DFT results

| Crystal | Case | Theory | Remark | Result |
|---|---|---|---|---|
| hydroxylated (-111) face of monoclinic-phase ZrO$_{2}$ bearing 4.5 bridging OH groups per square nanometer | I atom (bonded to Hf; one of 2 alike) of intact adsorbed HfI4, coverage 0.75 per nm² | r²SCAN+rVV10 | a bond of the surface opens | length of the I–Hf bond 2.79 angstrom; vertical position with respect to the top non-H surface atom prior to adsorption 4.0 angstrom |
| bare m-HfO$_{2}$(-111) surface | I atom (bonded to Hf, and to 2 Hf of the surface) of intact adsorbed HfI4, coverage 0.76 per nm² | r²SCAN+rVV10 | - | length of the I–Hf bond 3.01 angstrom; distance from I to the nearest surface Hf atom 3.22 angstrom; longest I–Hf(surf) bond length 3.33 angstrom; vertical position with respect to the top non-H surface atom prior to adsorption 1.5 angstrom |